Si₃Se₄ in No. 12
functional: r²SCAN
crystallographic density D_x: 4.494 g/cc
⟨d_NN⟩: 2.547 Å
a-axis lattice constant: 14.26 Å
b-axis lattice constant: 3.623 Å
cell length c: 6.390 Å
β (conventional cell): 116.4 degrees

MgPb2ZnS4 in I-4, at 1 GPa
functional: GGA-PBEsol
crystallographic density D_x: 5.790 g/cc
⟨d_NN⟩: 2.469 Å
distance from lead to the closest atom in its first coordination shell: 2.843 Å
distance from lead to the furthest atom in its first coordination sphere: 2.886 Å

CdTaNi2 in P4/mmm
functional: r²SCAN
crystallographic density D_x: 11.46 g/cc
⟨d_NN⟩: 2.622 Å
a-axis lattice constant: 3.104 Å
cell length c: 6.174 Å
⟨d⟩ from the Cd site to its 8 NNs: 2.829 Å

Ni₂Mg in No. 62
functional: r²SCAN
crystallographic density D_x: 6.361 g/cc
⟨d_NN⟩: 2.478 Å
a-axis lattice constant: 5.143 Å
b-axis lattice constant: 3.742 Å
cell length c: 7.688 Å
⟨d⟩ from the Ni site to its 12 NNs: 2.586 Å

Cu2Cr3NbS8 in R-3m
functional: r²SCAN
crystallographic density D_x: 4.270 g/cc
⟨d_NN⟩: 2.303 Å
a-axis lattice constant: 7.093 Å
cell length c: 16.93 Å
⟨d⟩ from the Nb site to its 6 NNs: 2.459 Å

BiCu₂YO₂Se₂ in No. 8
functional: HSE
crystallographic density D_x: 7.588 g/cc
⟨d_NN⟩: 2.384 Å
a-axis lattice constant: 16.52 Å
b-axis lattice constant: 5.504 Å
cell length c: 8.878 Å
β (conventional cell): 90.13 degrees

Sn₂AuPdAg₂ in No. 129
functional: r²SCAN
crystallographic density D_x: 10.77 g/cc
⟨d_NN⟩: 2.752 Å
a-axis lattice constant: 4.030 Å
cell length c: 14.36 Å
⟨d⟩ from the Ag site to its 12 NNs: 2.957 Å

Co₆Rh₃NiRu₄ in No. 6
functional: GGA-PBEsol
crystallographic density D_x: 10.97 g/cc
⟨d_NN⟩: 2.513 Å
a-axis lattice constant: 4.494 Å
b-axis lattice constant: 2.606 Å
cell length c: 14.63 Å
β (conventional cell): 95.98 degrees

In₂Sr₄C in No. 141
functional: r²SCAN
crystallographic density D_x: 4.375 g/cc
⟨d_NN⟩: 2.861 Å
a-axis lattice constant: 5.296 Å
cell length c: 32.05 Å
⟨d⟩ from the C site to its 6 NNs: 2.655 Å

FeSb₂O₆ in No. 162, P-31m order with 33% unlike pairs
functional: r²SCAN
crystallographic density D_x: 6.002 g/cc
⟨d_NN⟩: 1.991 Å
a-axis lattice constant: 5.182 Å
cell length c: 9.407 Å

TlAuPd₂ in No. 131
functional: r²SCAN
crystallographic density D_x: 14.60 g/cc
⟨d_NN⟩: 2.830 Å
a-axis lattice constant: 6.759 Å
cell length c: 6.115 Å

TiCs₂F₂Br₂Cl₂ in No. 69
functional: HSE
crystallographic density D_x: 3.359 g/cc
⟨d_NN⟩: 2.513 Å
b-axis lattice constant: 10.32 Å
⟨d⟩ from the Ti site to its 2 NNs: 1.824 Å

Cu₂MnSO₆ in No. 146
functional: GGA-PBEsol
remark: doubtful
crystallographic density D_x: 5.424 g/cc
⟨d_NN⟩: 1.793 Å
a-axis lattice constant: 4.970 Å
cell length c: 13.31 Å
⟨d⟩ from the S site to its 6 NNs: 1.706 Å

Pb₄GeSe₄Te in No. 160
functional: GGA-PBEsol
crystallographic density D_x: 8.003 g/cc
⟨d_NN⟩: 2.969 Å
a-axis lattice constant: 4.277 Å
cell length c: 52.84 Å
⟨d⟩ from the Ge site to its 6 NNs: 2.916 Å

NbTa₇ in No. 12
functional: r²SCAN
crystallographic density D_x: 15.61 g/cc
⟨d_NN⟩: 2.845 Å
a-axis lattice constant: 9.913 Å
b-axis lattice constant: 4.684 Å
cell length c: 6.606 Å
β (conventional cell): 109.4 degrees

Mo₄Ta₂C₃ in No. 12, C2/m order with 44% unlike pairs
functional: r²SCAN
crystallographic density D_x: 11.13 g/cc
⟨d_NN⟩: 2.130 Å
a-axis lattice constant: 10.84 Å
b-axis lattice constant: 3.078 Å
cell length c: 7.157 Å
β (conventional cell): 102.4 degrees

NiCo₃Ru₃ in No. 107
functional: GGA-PBEsol
crystallographic density D_x: 10.95 g/cc
⟨d_NN⟩: 2.487 Å
a-axis lattice constant: 2.579 Å
cell length c: 24.56 Å
d_avg (Ru site to first-shell neighbours): 2.683 Å

Ag₈Co in No. 139
functional: r²SCAN
crystallographic density D_x: 10.12 g/cc
⟨d_NN⟩: 2.831 Å
a-axis lattice constant: 8.619 Å
cell length c: 4.072 Å
⟨d⟩ from the Co site to its 12 NNs: 2.846 Å

LiYO2 in P4/nmm
functional: HSE06+D3
crystallographic density D_x: 4.385 g/cc
⟨d_NN⟩: 2.054 Å
a-axis lattice constant: 3.306 Å
cell length c: 8.860 Å
d_avg (Y site to first-shell neighbours): 2.002 Å
measured: LiYO2 (phase not stated): density 4.12 g/cm³

InScY₂N₄ in No. 5
functional: HSE
crystallographic density D_x: 6.168 g/cc
⟨d_NN⟩: 2.323 Å
a-axis lattice constant: 6.718 Å
b-axis lattice constant: 13.33 Å
cell length c: 5.801 Å
β (conventional cell): 125.3 degrees

Al₂TaO₄ in No. 74
functional: r²SCAN
crystallographic density D_x: 6.979 g/cc
⟨d_NN⟩: 1.875 Å
a-axis lattice constant: 5.474 Å
b-axis lattice constant: 6.088 Å
cell length c: 8.536 Å
d_avg (Al site to first-shell neighbours): 1.909 Å

VLaO₃ in No. 12
functional: r²SCAN
crystallographic density D_x: 6.576 g/cc
⟨d_NN⟩: 2.073 Å
a-axis lattice constant: 9.603 Å
b-axis lattice constant: 5.493 Å
cell length c: 5.609 Å
β (conventional cell): 125.7 degrees

Mg3Sb2O8 in Cmce
functional: r²SCAN
crystallographic density D_x: 4.777 g/cc
⟨d_NN⟩: 1.923 Å
a-axis lattice constant: 6.141 Å
b-axis lattice constant: 11.73 Å
cell length c: 8.580 Å
⟨d⟩ from the Sb site to its 4 NNs: 1.891 Å

Li2MgCdAs2 in P-4m2
functional: GGA-PBEsol
crystallographic density D_x: 4.198 g/cc
⟨d_NN⟩: 2.674 Å
a-axis lattice constant: 4.385 Å
cell length c: 6.181 Å
⟨d⟩ from the As site to its 8 NNs: 2.682 Å